Calculated properties

[ωB97M-V//ωB97X-D3(BJ)] vapor-phase conversion of WH2F4 and AlH3 into WH3F3 and AlH2F by exchange of ligands (remark: not checked against measurements): ΔH_rxn at 298 K = -106.5 kJ/mol, reaction Gibbs energy Δ_rG at 100 °C and 1 bar = -116.9 kJ/mol, reaction Gibbs energy Δ_rG at 200 °C and 1 bar = -119.7 kJ/mol, reaction Gibbs energy Δ_rG at 300 °C and 1 bar = -122.4 kJ/mol, reaction Gibbs energy Δ_rG at 400 °C and 1 bar = -125.2 kJ/mol
[PW6B95-D3(BJ)//ωB97X-D3(BJ)] gas-phase protolysis SiH(N(CH3)2)3 + CH3OH → Si(N(CH3)2)3(OCH3) + H2: ΔH_rxn at 298 K = -113.5 kJ/mol
[CCSD(T)//ωB97X-D3(BJ)] homogeneous gas-phase protolytic reaction between MoH(O)2I and H2 producing MoH2(O)2 and HI (remark: the same calculation in ωB97M-V missed its lab check on transition metals' reaction enthalpies): ΔH_rxn at 298 K = 145.5 kJ/mol
[ωB97M-V//ωB97X-D3(BJ)] the gas-phase ligand exchange Mo(CH2CHCH2)4 + BH3 → MoH(CH2CHCH2)3 + BH2CH2CHCH2 (remark: not checked against measurements): ΔH_rxn at 298 K = 21.8 kJ/mol, reaction Gibbs energy Δ_rG at 100 °C and 1 bar = -8.5 kJ/mol, reaction Gibbs energy Δ_rG at 200 °C and 1 bar = -16.1 kJ/mol, reaction Gibbs energy Δ_rG at 300 °C and 1 bar = -23.6 kJ/mol, reaction Gibbs energy Δ_rG at 400 °C and 1 bar = -31.0 kJ/mol
[PW6B95-D3(BJ)//ωB97X-D3(BJ)] the gas-phase protolysis Pt(CH3)2(cod) + CH3CH(CH3)OH → Pt(CH3CH(CH3)O)(CH3)(cod) + CH4, cod: 1,5-cyclooctadiene (remark: the same calculation in ωB97M-V missed its lab check on transition metals' reaction enthalpies): ΔH_rxn at 298 K = -33.6 kJ/mol
[PBE0-D3(BJ)//ωB97X-D3(BJ)] vapor-phase conversion of VOCl3 and Al(C2H5)3 into VO(C2H5)Cl2 and Al(C2H5)2Cl by exchange of ligands (remark: not checked against measurements): ΔH_rxn at 298 K = -70.6 kJ/mol
[CCSD(T)//ωB97X-D3(BJ)] the gas-phase ligand exchange TaH3Cl2 + BH3 → TaH4Cl + BH2Cl (remark: not checked against measurements): ΔH_rxn at 298 K = 119.0 kJ/mol
[r2SCAN-D4//ωB97X-D3(BJ)] formation of RuHCl5 from RuCl4 and HCl by gas-phase oxidative addition (remark: the same calculation in ωB97M-V missed its lab check on transition metals' reaction enthalpies; a ground state's spin is unsure; spin-contaminated; a species has a lower, rearranged form): ΔH_rxn at 298 K = 131.6 kJ/mol